Computed values

With r²SCAN, we obtain for one-dimensional long-period superstructure Cu3Pd (space group P4/mmm) a total magnetic moment per atom of 0.0 μ_B/atom.
With r²SCAN, we obtain for S in an interstitial position (S_i) in orthorhombic Co2Si a binding energy of an extra sulfur atom to the host lattice of -3.44 eV, a change in cell volume induced by one extra sulfur atom of 20.1 Å3 and a change in the cell's net magnetic moment due to a single sulfur interstitial of -0.08 Bohr magnetons.